Simulation summary

ωB97X-D3(BJ) predicts that the exchange reaction ScCl3(g) + SiH(CH3)3(g) → ScHCl2(g) + SiCl(CH3)3(g) has a reaction entropy at 298 K and 1 bar of 10.1 J/(mol K) and a zero-point contribution to the reaction enthalpy of -7.0 kJ/mol.
ωB97X-D3(BJ) gives the gas-phase abstraction Ir(EtCp)(cod) + OH → Ir(cyclo[C(CH2CH2)CHCHCHCH])(cod) + H2O (cod: 1,5-cyclooctadiene) a reaction entropy at 298 K and 1 bar of 13.1 J/(mol K) and a zero-point contribution to the reaction enthalpy of -6.0 kJ/mol.
ωB97X-D3(BJ) gives the gas-phase reaction Mo(CO)5 + Si(OH)(NH2)3 → MoH(OSi(NH2)3)(CO)5 (second reactant: a molecular model of a silanol on nitride; surface modeled: silicon nitride) (remark: the pair has a much lower bound form, so the molecule may stay on the site instead; the product's new H bridges the metal and a ligand's carbon) a reaction entropy at 298 K and 1 bar of -177.0 J/(mol K) and a zero-point contribution to the reaction enthalpy of -4.9 kJ/mol.
ωB97X-D3(BJ) predicts that vapor-phase SiH2 insertion into a bond of TaI5 producing Ta(SiH2I)I4 (remark: the bond is only partly broken in the product) has a reaction entropy at 298 K and 1 bar of -161.2 J/(mol K) and a zero-point contribution to the reaction enthalpy of 17.0 kJ/mol.